Computed values

Task: estimate the CCSD(T)//ωB97X-D3(BJ) result for the gas-phase oxidative addition Rh(CH2CHCH2)(CO)2 + HF → RhH(CH2CHCH2)F(CO)2 (remark: the same calculation in ωB97M-V missed its lab check on activation energies; its basis overbinds saddles with such heavy atoms, so the barrier is probably too low).
Answer: singlet TS enthalpy relative to isolated reactants (T = 298 K) 156.5 kJ/mol

Q: What does PBE0-D3(BJ)//ωB97X-D3(BJ) give for the reaction Ta(CH3)3Cl2(g) + SiH3N(CH3)2(g) → Ta(N(CH3)2)(CH3)2Cl2(g) + SiH3CH3(g) (ligand exchange) (remark: not checked against measurements)?
A: The singlet TS enthalpy relative to isolated reactants (T = 298 K) is 74.2 kJ/mol.

Task: estimate the ωB97M-V//ωB97X-D3(BJ) result for the gas-phase protolysis VOCl3 + (CH3)2NNH2 → VO(CH3N(CH3)NH)Cl2 + HCl (remark: this method missed its lab check on activation energies).
Answer: singlet TS enthalpy relative to isolated reactants (T = 298 K) -13.2 kJ/mol

Q: What does r²SCAN-D4//ωB97X-D3(BJ) give for the gas-phase reaction Hf(MeCp)2(CH3)2 + cyclo[NHSiH2NHSiH2] → Hf(NHSiH2NHSiH2(cyclo[C(CH3)CHCHCHCH]))(MeCp)(CH3)2 (second reactant: a molecular model of a silazane ring of two Si; surface modeled: silicon nitride) (remark: not checked against measurements; a structure keeps a stray imaginary mode; a lower saddle may exist)?
A: The singlet TS enthalpy relative to isolated reactants (T = 298 K) is 117.1 kJ/mol.